compound, symmetry, theory, compression modulus [GPa]
calcium cadmium zinc telluride (Ca2CdZnTe4), I-4, PET-OMAD-S (machine-learned potential), 33